Relaxed structures from a DFT study of Mo substituting for Co at the Σ5 (310)[001] symmetric tilt grain boundary in fluorite CoSi2

They can include metastable forms and reference structures, such as a clean host or a free molecule. Learned potentials proposed many of the starting structures, and made any amorphous part.

A slab (58 Co and 116 Si atoms, net moment 0.8 μB), relaxed in r2SCAN with the first 30 atoms held:
174
Lattice="10.6311 0 0 0 8.4046 0 0 0 37.41" pbc="T T F"
Co 8.067 4.074 16.045
Si 1.344 8.139 16.164
Si 9.346 8.125 16.172
Si 1.404 2.187 16.713
Si 9.239 2.201 16.705
Co 5.44 6.574 16.734
Si 6.723 2.365 16.77
Si 3.931 2.54 16.78
Co 0.066 6.302 16.896
Co 10.599 3.744 17.556
Si 6.369 4.648 17.812
Co 4.032 4.795 17.834
Si 8.862 5.316 17.937
Co 2.718 0.79 18.036
Si 1.79 5.16 17.973
Si 3.649 7.077 18.015
Si 7.239 7.159 17.986
Co 8.003 0.861 18.071
Si 0.05 6.97 18.975
Si 9.291 2.719 19.149
Si 6.713 2.516 19.182
Si 1.285 2.681 19.154
Si 3.923 2.696 19.159
Co 5.461 6.512 19.225
Co 7.825 4.416 19.842
Si 6.624 0.042 19.986
Si 4.031 0.055 19.976
Si 9.226 0.244 19.969
Si 1.411 0.268 19.961
Co 2.617 4.339 19.97
Si 9.627 5.801 6.358
Si 10.608 1.621 6.536
Si 1.41 5.812 6.708
Co 5.31 1.522 6.818
Si 3.967 5.653 6.896
Si 9.194 8.215 7.514
Co 10.582 3.972 7.568
Co 2.581 4.091 7.61
Si 1.395 8.283 7.599
Si 3.949 8.287 7.603
Si 6.664 8.299 7.619
Co 5.327 6.594 8.328
Co 10.605 6.589 8.349
Si 3.966 2.41 8.411
Si 6.625 2.402 8.441
Si 1.412 2.349 8.518
Si 9.236 2.379 8.489
Si 6.606 4.916 9.2
Co 2.66 0.675 9.32
Co 7.993 0.743 9.287
Si 3.978 4.9 9.271
Si 1.368 4.978 9.308
Si 9.284 4.956 9.262
Co 5.308 3.242 10.103
Co 0 3.276 10.065
Si 1.308 7.42 10.094
Si 4.037 7.42 10.078
Si 6.635 7.449 10.067
Si 9.313 7.459 10.089
Si 4.002 1.554 10.949
Si 6.634 1.56 10.949
Co 7.951 5.751 10.878
Si 1.314 1.563 10.962
Si 9.332 1.565 10.962
Co 2.694 5.78 10.952
Si 1.341 4.079 11.771
Si 3.991 4.076 11.796
Si 6.634 4.086 11.776
Si 9.291 4.072 11.764
Co 0.011 8.267 11.777
Co 5.329 8.266 11.78
Co 2.658 2.386 12.614
Co 7.974 2.399 12.62
Si 1.351 6.599 12.642
Si 6.662 6.593 12.634
Si 9.291 6.59 12.595
Si 3.994 6.603 12.683
Si 9.303 0.706 13.428
Co 10.612 4.897 13.421
Si 1.355 0.681 13.453
Si 4.01 0.725 13.478
Si 6.634 0.731 13.471
Co 5.318 4.901 13.499
Si 1.275 3.175 14.259
Si 9.325 3.195 14.284
Si 3.931 3.257 14.296
Si 6.686 3.255 14.302
Co 8.013 7.473 14.328
Co 2.675 7.461 14.38
Si 6.719 5.721 15.082
Si 9.32 5.746 15.107
Si 1.322 5.762 15.054
Co 10.622 1.395 15.154
Co 5.312 1.633 15.222
Si 3.963 5.672 15.234
Si 6.653 8.322 15.939
Co 2.464 4.049 15.961
Si 4.027 8.332 15.983
Co 5.304 1.787 20.725
Co 10.595 1.866 20.807
Si 1.343 6.004 20.832
Si 9.252 6.011 20.798
Si 3.96 5.981 20.881
Si 6.673 6.018 21.014
Si 9.229 3.545 21.624
Co 2.646 7.728 21.644
Si 1.321 3.53 21.664
Si 3.979 3.489 21.664
Si 6.601 3.497 21.659
Co 7.99 7.737 21.681
Si 1.31 1.005 22.491
Si 3.985 0.997 22.504
Si 6.614 0.993 22.511
Si 9.291 1.024 22.508
Co 10.588 5.203 22.469
Co 5.29 5.163 22.566
Co 2.651 2.677 23.328
Co 7.937 2.69 23.323
Si 1.319 6.87 23.339
Si 3.961 6.874 23.354
Si 6.624 6.886 23.379
Si 9.28 6.878 23.367
Co 5.294 0.155 24.202
Co 10.617 0.16 24.159
Si 3.959 4.335 24.221
Si 6.622 4.341 24.232
Si 1.303 4.363 24.171
Si 9.282 4.356 24.18
Si 1.31 1.843 24.989
Si 9.273 1.843 25.01
Si 3.982 1.857 25.027
Si 6.615 1.854 25.036
Co 7.934 6.032 25.048
Co 2.648 6.025 25.055
Si 1.357 7.763 25.808
Si 9.239 7.757 25.817
Co 5.295 3.548 25.937
Co 10.623 3.508 25.879
Si 3.974 7.72 25.892
Si 6.587 7.698 25.916
Co 2.644 1.032 26.689
Co 7.926 0.999 26.708
Si 1.308 5.205 26.722
Si 9.295 5.204 26.677
Si 3.903 5.183 26.776
Si 6.67 5.194 26.771
Co 10.626 6.971 27.404
Si 9.303 2.638 27.535
Si 1.286 2.66 27.563
Si 3.955 2.695 27.564
Si 6.65 2.716 27.611
Co 5.243 6.834 27.667
Si 1.265 0.211 28.345
Si 6.637 0.119 28.397
Si 3.932 0.202 28.386
Si 9.24 0.172 28.419
Co 8.12 4.362 28.448
Co 2.524 4.35 28.565
Si 9.393 6.151 29.03
Si 1.229 6.142 29.167
Co 5.305 1.801 29.27
Co 10.579 1.846 29.301
Si 6.544 5.895 29.251
Si 3.79 6.162 29.255
Si 4.199 3.628 29.944
Co 2.516 7.828 30.049
Si 8.758 2.903 30.14
Co 10.58 4.327 30.051
Co 7.923 7.54 30.075
Si 1.772 2.872 30.151
Co 6.561 3.64 30.224
Si 6.991 1.158 30.644
Si 3.636 1.242 30.692
Si 8.255 5.233 30.916
